| Crystal | Space group | Case | Method | Remark | Result |
|---|---|---|---|---|---|
| IrAl | Pm-3m | P migration by the interstitial mechanism | PBEsol on rescaled r²SCAN geometries | not checked against measurements; the real crystal is probably full of vacancies, unlike this ideal one; the small cell strains the interstitial, raising its energy; the small cell strains the saddle, raising its energy | migration energy for three-dimensional diffusion excluding zero-point energy 0.64 eV; activation energy for three-dimensional migration including r2SCAN zero-point energy 0.62 eV |
| m-ZrO<sub>2</sub> (011) slab in vacuum (P21/c, 8 cation layers) | - | NH groups replacing surface oxygen one for one, 1 per 38 Å² on each face | r²SCAN+rVV10 | not checked against measurements; sensitive to the arrangement of H; the k-mesh can miss a band edge | electron affinity measured from the bulk E<sub>C</sub> to the mean of the two surface vacuum levels 2.19 eV |
| amorphous HfO2 with 6.7 OH per nm² | - | reaction O-H* + Ru(dmbd)(CO)3 → O-Ru(CO)3(dmbd·H)* (Ru(dmbd)(CO)3 = tricarbonyl(2,3-dimethylbutadiene)ruthenium), 1.19 nm² cell, gas at 10 Pa | transition-state theory on rev-vdW-DF2//r²SCAN+rVV10 | this method missed its lab check on sticking probabilities; a lower path may exist; one patch of a glass that a learned potential made; the product can fall back, so it assumes a further step that takes 1 s; with estimated vibrations | log10 of the site-normalized net reaction rate in s⁻¹ at 150 °C, with competing channels neglected -16.7; log10 of the site-normalized net reaction rate in s⁻¹ at 250 °C, with competing channels neglected -16.3; log10 of the site-normalized net reaction rate in s⁻¹ at 350 °C, with competing channels neglected -16.0; log10 of the site-normalized net reaction rate in s⁻¹ at 450 °C, with competing channels neglected -15.7 |
| Cr dopant on the Al sublattice at the (10-10)-plane 180° domain wall in wurtzite AlN | - | IDB*-type inversion domain wall (zigzag), defect in the 0 charge state, areal defect density 1/93 Å⁻² | HSE06 on r²SCAN+rVV10 geometries | not checked against measurements | binding energy of the defect to the domain wall, positive for attraction 0.241 eV; abs(ΔE) between the two domains 0.000 eV |
| AlN | - | missing Al atom (v<sub>Al</sub>), spin state with total moment 3 μB for defect charge 0 and 2 μB for defect charge -1 | r²SCAN + one-dimensional multiphonon theory with HSE06 coupling | from an extrapolated curve; other routes probably dominate; such values missed their lab check badly, and real capture can be far faster | hole capture cross-section σ<sub>p</sub> at 300 K via direct multiphonon emission, defect charge q = -1 before capture 2.3e-17 cm² |
| α-Al<sub>2</sub>O<sub>3</sub> | - | pair made of a missing Al atom and a C-on-Al substitution (v<sub>Al</sub>–C<sub>Al</sub>), charge -1, spin 1/2, about C1 symmetry, nucleus: Al with 6 O at 1.89 to 1.95 Å, part of the defect, 5.84 Å from the atom with the most spin | HSE06 hybrid DFT | the isotropic part lacks core polarization | a<sub>iso</sub>(²⁷Al) 0.00 MHz; ²⁷Al anisotropic hyperfine constant b (A∥ = a + 2b) 0.10 MHz |
| polar orthorhombic (Pca21) Hf0.5Zr0.5O2 | - | (001) film at +2% biaxial strain, one quasi-random Hf16Zr16O64 cell, uniform polarization reversal through the tetragonal structure | r²SCAN+rVV10 | this method missed its lab check; the tetragonal structure is no minimum here, so the path may pass by others; real films switch at far lower fields | intrinsic switching field from the maximum slope of the energy path, forward 12.1 MV/cm; intrinsic coercive field from the maximum slope of the switching path, backward 12.1 MV/cm |
| cubic Sc2O3 | Ia-3 | interstitial Si | HSE06 hybrid DFT | a lower state may be missing; the host's gap may be too narrow; this method missed its lab check | trap level E<sub>t</sub> − E<sub>v</sub> (+4/+2) 3.80 eV; trap depth E<sub>c</sub> − E<sub>t</sub> (+4/+2) 1.92 eV; trap level E<sub>t</sub> − E<sub>v</sub> (+2/0) 4.57 eV; trap depth E<sub>c</sub> − E<sub>t</sub> (+2/0) 1.15 eV; trap level E<sub>t</sub> − E<sub>v</sub> (0/−2) 5.00 eV; trap depth E<sub>c</sub> − E<sub>t</sub> (0/−2) 0.71 eV |
| BAs | F-43m, No. 216 | under [110] uniaxial tensile stress | RPBE | not checked against measurements | nominal tensile strain at the stress maximum 22.5 % |
| amorphous SiO<sub>2</sub> with 4.1 OH/nm² | - | tris(tert-butoxy)(hydroxy)silane adsorbed, surface cell area 1.45 nm² | rev-vdW-DF2//r²SCAN+rVV10 | not checked against measurements; one patch of a glass that a learned potential made; the slab has a lower form | adsorption energy of the intact molecule, negative when bound -1.44 eV |
| reaction Ru(chd)(CO)3(g) + 8 Al(CH3)3(g) → RuAl6(s) + 2 AlH(CH3)2(g) + C6H6(g) + 3 CO(g) + 20 CH3(g) | - | chd: 1,3-cyclohexadiene | CCSD(T) with measured sublimation enthalpies and rev-vdW-DF2's formation energy of the solid | - | reaction enthalpy ΔH at T = 298 K 34.05 eV |
| antipolar Pbca phase of Hf<sub>0.5</sub>Zr<sub>0.5</sub>O<sub>2</sub> with 6.25% Ti substitution on the cation sublattice | - | Hf<sub>15</sub>Zr<sub>15</sub>Ti<sub>2</sub>O<sub>64</sub> SQS supercell, one configuration, matched to the polar phase's (001) plane at -3% biaxial strain, own lowest-energy orientation | r²SCAN+rVV10 | - | Ti effective coordination number 6.4; d<sub>mean</sub>(Ti), bond length 2.038 Å; Hf effective coordination number 6.8; d<sub>mean</sub>(Hf), bond length 2.127 Å; Zr effective coordination number 6.8; d<sub>mean</sub>(Zr), bond length 2.139 Å |
| an adlayer of CO on Al/Sc-terminated Al3Sc(111) | - | 1.16 nm² cell | rev-vdW-DF2 | the surface itself rearranges; at best metastable in rev-vdW-DF2; lies above a mixture of thinner and denser layers in rev-vdW-DF2 | φ (coverage 11.2 nm⁻²) 5.63 eV |
| reaction Me-amd* + O* → CH3NC(CH3)NCH2* + OH* on Rh(111) | - | Me-amd: N,N'-dimethylacetamidinate | rev-vdW-DF2 | not checked against measurements | Δ<sub>r</sub>E for separately adsorbed species -0.10 eV |
| MoP | P-6m2 | free-standing 1.12 nm thick (10-10) film, 8 atomic layers, unlike faces with the top one P-terminated, with 9.7 F atoms/nm² adsorbed in an ordered layer on the top face | r2SCAN meta-GGA | - | relaxed d_1,2 (top layer = 1) 1.047 Å; relaxed d_2,3 (top layer = 1) 1.845 Å; relaxed d_3,4 (top layer = 1) 0.911 Å |
| 6-coordinate surface site on α-AlF<sub>3</sub>(01-12) | - | ligand transfer F* + SiCl4 → Cl* + SiFCl3, which hands Cl to a top Al atom (originally bonded to 6 F; already with 2 Cl in place of as many F), 1.92 nm² supercell | r²SCAN+rVV10 | not checked against measurements; other bonds change too; the ligand ends on another atom | E<sub>rxn</sub>, isolated reactants to isolated products 0.49 eV |